Calculated properties

a mean-field microkinetic model on RPBE//rev-vdW-DF2 (worse than guessing on published processes) run on MoCl4/SiH3N(CH3)2 thermal ALD of MoSi2 on Mo/Si-terminated tetragonal MoSi2(110), doses: 10 Pa for 2 s then 100 Pa for 10 s, with 5 s purges (remark: this model missed its lab check; saturation is unsure, as dense layers rebuild the surface) finished: lowest temperature of the ALD window (scanned from 50 to 400 °C) = 150 °C, highest temperature of the ALD window (scanned from 50 to 400 °C) = 200 °C
a mean-field microkinetic model on rev-vdW-DF2 (worse than guessing on published processes) run on thermal ALD of Ir on Ir(111) from Ir(hfac)(CO)2, then N2H4, doses: 10 Pa for 2 s then 100 Pa for 10 s, with 5 s purges, hfac: hexafluoroacetylacetonate (remark: this model missed its lab check; the model has no sink for the precursor's carbon, so any that stays limits growth; rests on which adsorbates are assumed to crowd each other; the precursor may go on decomposing, so the real window may end far lower; the film may be impure) finished: lowest temperature of the ALD window (scanned from 50 to 400 °C) = 350 °C
a mean-field microkinetic model on optB88-vdW//rev-vdW-DF2 (worse than guessing on published processes) run on thermal atomic layer deposition of Cu on Cu(111) using [Cu(Me-amd)]2 followed by O3, doses: 10 Pa for 2 s then 100 Pa for 10 s, with 5 s purges, Me-amd: N,N'-dimethylacetamidinate (remark: this model missed its lab check; the growth of metal is probably false, as such processes give oxides; the precursor already loosens a ligand as it lands; the model has no sink for the precursor's carbon, so any that stays limits growth; saturation is unsure, as dense layers rebuild the surface) finished: lowest temperature of the ALD window (scanned from 50 to 400 °C) = 125 °C
a mean-field microkinetic model on RPBE//rev-vdW-DF2 (worse than guessing on published processes) run on thermal ALD of Ru on Ru(10-11) from Ru(C2H5)Cp(CO)2, then O2, then H2, doses: 10 Pa for 2 s then 100 Pa for 10 s then 100 Pa for 10 s, with 5 s purges (remark: this model missed its lab check; the model has no sink for the precursor's carbon, so any that stays limits growth; saturation is unsure, as dense layers rebuild the surface) finished: lowest temperature of the ALD window (scanned from 50 to 400 °C) = 175 °C
a mean-field microkinetic model on optB88-vdW//rev-vdW-DF2 (worse than guessing on published processes) run on thermal ALD of Pt on Pt(111) from Pt(MeCp)(CH3)3, then O2, then NH3, doses: 10 Pa for 2 s then 100 Pa for 10 s then 100 Pa for 10 s, with 5 s purges (remark: this model missed its lab check; the model has no sink for the precursor's carbon, so any that stays limits growth) finished: lowest temperature of the ALD window (scanned from 50 to 400 °C) = 250 °C
a mean-field microkinetic model on rev-vdW-DF2 (worse than guessing on published processes) run on thermal ALD of TiSi2 by sequential TiBr4 and then Si2H6 exposures on Si/Ti-terminated C54-type TiSi2(131) (axes ordered a < b < c), doses: 10 Pa for 2 s then 100 Pa for 10 s, with 5 s purges (remark: this model missed its lab check; some by-products' volatility is assumed; saturation is unsure, as dense layers rebuild the surface; rests on which adsorbates are assumed to crowd each other; by-products leave only because the model's crowding weakens their binding) finished: lowest temperature of the ALD window (scanned from 50 to 400 °C) = 400 °C, highest temperature of the ALD window (scanned from 50 to 400 °C) = 400 °C